First-principles data

[r²SCAN+rVV10] orthorhombic Mg2CdZnO4 [#38]: mean electron effective mass = 0.27 electron masses
[r²SCAN-L] trigonal CaMg5As4 [#164]: mean electron effective mass = 0.39 electron masses
[PBEsol] LaMoN3 [Cmcm]: mean electron effective mass = 1.11 electron masses
[r²SCAN+D3(BJ)] TaSe2H [R3m]: mean electron effective mass = 0.57 electron masses
[r²SCAN+D3(BJ)-ATM] trigonal Be3CdZn2Te6 [#156]: mean electron effective mass = 0.33 electron masses
[rMGGAC] monoclinic GaAl2Te3 [#12]: mean electron effective mass = 0.43 electron masses
[HSE06] LaInS2 [R-3m]: mean electron effective mass = 1.15 electron masses
[r²SCAN+D3(BJ)] Tl2TeSeO6F2 [Pm]: mean electron effective mass = 0.62 electron masses
[r²SCAN] tetragonal Ba2MgS2Cl2 [#139] (remark: doubtful): mean electron effective mass = 0.96 electron masses
[PBEsol+U] tetragonal Zn2SbBr [#122]: mean electron effective mass = 0.11 electron masses
[r²SCAN] tetragonal ZnAgVO4 [#82] (remark: doubtful): mean electron effective mass = 2.10 electron masses
[WC] Ca3S2Se [P-3m1]: mean electron effective mass = 0.41 electron masses
[LMBJ] monoclinic CoPS4 [#12]: mean electron effective mass = 1.45 electron masses
[r²SCAN+D4] monoclinic CdZn5SSe5 [#6]: mean electron effective mass = 0.13 electron masses
[HISS] orthorhombic AuGaSTe [#24]: mean electron effective mass = 0.10 electron masses
[r²SCAN+rVV10] Cu4Fe2SiGeS8 [Pm] (remark: doubtful): mean electron effective mass = 1.57 electron masses
[PBEsol] trigonal MgCdZn4Te6 [#156]: mean electron effective mass = 0.09 electron masses
[HSE06+D3(BJ)] monoclinic Sb3AsO2S4 [#8] (remark: doubtful: it relaxed to a cell whose proportions differ from the given one's by over 8%): mean electron effective mass = 0.26 electron masses
[PBEsol] tetragonal InGa2Al3P6 [#115] (remark: doubtful): mean electron effective mass = 0.37 electron masses
[r²SCAN+D3(BJ)] triclinic CuC2NH2I [#2] (remark: doubtful): mean electron effective mass = 2.00 electron masses
[N12] monoclinic Zn4Se2STe [#8]: mean electron effective mass = 0.13 electron masses
[r²SCAN] hexagonal K4Na2AsP [#187]: mean electron effective mass = 0.16 electron masses
[r²SCAN] rhombohedral NaInSeTe [#160]: mean electron effective mass = 0.15 electron masses
[r²SCAN] rhombohedral NaAsTe2 [#160]: mean electron effective mass = 0.13 electron masses
[HISS] rhombohedral TlScTe2 [#160]: mean electron effective mass = 0.43 electron masses
[r²SCAN] monoclinic Li2Hg2TeSe [#12]: mean electron effective mass = 0.24 electron masses
[PBEsol] Li2YSbTeSe3 [Pm]: mean electron effective mass = 0.31 electron masses
[r²SCAN] orthorhombic Sc4Y3N7 [#71] (remark: doubtful): mean electron effective mass = 0.22 electron masses
[N12] cubic BeZn3S4 [#215]: mean electron effective mass = 0.25 electron masses
[PBEsol] rhombohedral Cs3Sc2AlSb3H3 [#146]: mean electron effective mass = 1.06 electron masses
[TASK] tetragonal AuBiW2O8 [#82]: mean electron effective mass = 1.07 electron masses
[LDA] MgCd2ZnTe4 [R3m]: mean electron effective mass = 0.08 electron masses